DFT results

| crystal | symmetry | case | theory | calculated band gap [eV] |
|---|---|---|---|---|
| triclinic CuClI(100) | P-1 | film 8.1 angstroms in thickness | HSE | 0.00 |
| rhombohedral Mn2ZnC(11-20) | R-3m | film 7.0 angstroms in thickness | HSE | 0.00 |
| IrPtSi | F-43m | - | r2SCAN+D3(BJ)-ATM | 0.00 |
| triclinic AgAu7Sn8Sb8 | P1 | - | optPBE-vdW | 0.00 |
| orthorhombic ordered In0.4Al0.6Sb | Imm2 | - | HSE | 1.29 |
| rhombohedral YZrP2(10-10) | R-3m | film 6.6 angstroms in thickness | r²SCAN | 0.00 |
| cubic BaCu3O4 | Pm-3n | - | vdW-DF3-opt2 | 0.00 |
| trigonal RbCrVCl6(11-20) | P312 | film 6.2 angstroms in thickness | HSE12s | 2.72 |